crystal, symmetry, case, method, averaged surface energy E_surf [J m-2], half the trace of the mean surface stress tensor (tensile positive) [N/m]
HfTa5C4, C2/m, "(001) surface, ending in Ta over C and Ta and, on the other side, ending in Ta over Ta and C", r²SCAN, 3.28, 1.6
TaRu3, P-6m2, "(10-10) surface, ending in TaRu over 2 Ru and, on the other side, ending in 2 Ru over TaRu", r²SCAN, 2.54, 3.9